According to GGA-PBEsol, LaSi3 (Pm-3m) has a transverse elastic wave velocity in the polycrystal of 3.404 km s⁻¹, a Debye temperature (elastic) of 419.8 K, an elastic stiffness constant C11 of 147.9 GPa, an elastic stiffness constant C12 of 53.02 GPa, an elastic stiffness constant C13 of 56.21 GPa and an elastic stiffness constant C33 of 140.6 GPa. At the MACE-MPA-0 (machine-learned potential) level, CdPd5Zn2 (P4/mmm) shows a transverse elastic wave velocity in the polycrystal of 2.057 km s⁻¹ and a Debye temperature (elastic) of 275.4 K. According to PET-MAD-S 1.6 (machine-learned potential), Cd2Hg2MgSe5 (C2) has a transverse elastic wave velocity in the polycrystal of 1.550 km s⁻¹ and a Debye temperature (elastic) of 169.8 K. According to MACE-MPA-0+D3(BJ) (machine-learned potential), Th2NAsO (P1) has a transverse elastic wave velocity in the polycrystal of 2.617 km s⁻¹ and a Debye temperature (elastic) of 322.5 K. At the GGA-PBEsol level, BrCl3CsFr3 (Amm2) shows a transverse elastic wave velocity in the polycrystal of 1.140 km s⁻¹ and a Debye temperature (elastic) of 107.3 K. At the optB88-vdW level, PtTa (Pmma) shows a transverse elastic wave velocity in the polycrystal of 2.381 km s⁻¹ and a Debye temperature (elastic) of 311.8 K. According to GGA-PBEsol, AlVO4 (Cmcm) has a transverse elastic wave velocity in the polycrystal of 4.388 km s⁻¹ and a Debye temperature (elastic) of 654.7 K. According to r²SCAN, Al3AsBP3 (P3m1) has a transverse elastic wave velocity in the polycrystal of 4.284 km s⁻¹ and a Debye temperature (elastic) of 532.4 K. According to PET-OMAD-S (machine-learned potential), GeSiTe2Y4 (Imma) (Imma-ordered, unlike-pair fraction 62%) has a transverse elastic wave velocity in the polycrystal of 2.542 km s⁻¹ and a Debye temperature (elastic) of 282.4 K. According to GGA-PBEsol, Ag2Al3Mo2Ni (P4mm) has a transverse elastic wave velocity in the polycrystal of 2.851 km s⁻¹ and a Debye temperature (elastic) of 387.8 K. According to PET-OMat-S (machine-learned potential), CdHgMgS3 (C2221) has a transverse elastic wave velocity in the polycrystal of 1.950 km s⁻¹ and a Debye temperature (elastic) of 222.1 K. At the PET-OMat-S (machine-learned potential) level, CoNi3Ti4 (P-1) (P-1-ordered, unlike-pair fraction 50%) shows a transverse elastic wave velocity in the polycrystal of 2.395 km s⁻¹ and a Debye temperature (elastic) of 337.3 K. At the GGA-PBEsol level, CrN (chromium nitride) (I4/mmm) shows a transverse elastic wave velocity in the polycrystal of 4.696 km s⁻¹ and a Debye temperature (elastic) of 764.6 K. According to LDA, CaPb2Te3 (Immm) has a transverse elastic wave velocity in the polycrystal of 1.936 km s⁻¹ and a Debye temperature (elastic) of 201.2 K. According to MACE-MPA-0 (machine-learned potential), CdO3Sr2 (C2/m) has a transverse elastic wave velocity in the polycrystal of 2.796 km s⁻¹ and a Debye temperature (elastic) of 367.5 K. According to PET-OMat-S (machine-learned potential), InS2Se2Ta2 (Cc) (Cc-ordered, unlike-pair fraction 71%) has a transverse elastic wave velocity in the polycrystal of 1.625 km s⁻¹ and a Debye temperature (elastic) of 184.4 K.